Computed values

NbPdCu4 in F-43m was studied in r²SCAN, where its lattice parameter a equals 6.764 Å, its crystallographic density Dx equals 9.735 g cm⁻³ and its avg. NN distance rNN equals 2.525 Å.
YNiHgSi2 in I-4m2 was studied in r²SCAN, where its lattice parameter a equals 4.076 Å, its lattice parameter c equals 10.40 Å, its crystallographic density Dx equals 7.775 g cm⁻³ and its avg. NN distance rNN equals 2.543 Å.
Experimentally, BeSiN2 (wurtzite, P63mc) at ambient pressure has a density of 3.24 g/cm³ (X-ray density). chalcopyrite beryllium silicon nitride (P = 5 GPa) was studied in r²SCAN, where its lattice parameter a equals 4.024 Å, its lattice parameter c equals 8.072 Å, its crystallographic density Dx equals 3.308 g cm⁻³, its avg. NN distance rNN equals 1.739 Å, its shortest bond length from Si to its first coordination sphere equals 1.733 Å and its maximum first-shell bond length around silicon equals 1.733 Å.
Within r²SCAN, Ba4SSe3 in Cmmm is found to have a lattice parameter a of 9.324 Å, a cell parameter along the b axis of 13.18 Å, a lattice parameter c of 4.661 Å, a crystallographic density Dx of 4.743 g cm⁻³, an avg. NN distance rNN of 3.278 Å and a shortest bond length from Ba to its first coordination sphere of 3.260 Å.